compound, system, functional, remark, C_Q(⁶⁷Zn) [MHz]
a-InZnO (In:Zn = 1:2), "Zn atom (bonded to 4 O; 3.90 Å from the defect) at an O vacancy (charge +2; the missing O was bonded to 1 In and 3 Zn; nearest metals Zn at 2.0 Å, Zn at 2.2 Å, In at 2.4 Å, Zn at 2.7 Å and Zn at 3.3 Å)", HSE06 on r2SCAN geometries, such values missed their lab check; a learned potential made the glass; includes a lasting rearrangement of the glass, -29.0